Computed values

Compound & Symmetry & Functional & Calculated band-gap energy [eV] \\
\hline
Cd$_2$BiK$_3$O$_6$ & C2/m, no. 12 & HSE06 hybrid DFT & 2.54 \\
Hf$_3$Ba$_4$O$_{10}$ & I4/mmm, no. 139 & r²SCAN+rVV10 & 4.20 \\
NbHf$_7$O$_{16}$ & P1, no. 1 & r²SCAN0 & 2.97 \\
AlMg$_2$AgSe$_4$ & I$\bar{4}$2m, no. 121 & G0W0 with spin-orbit coupling & 3.43 \\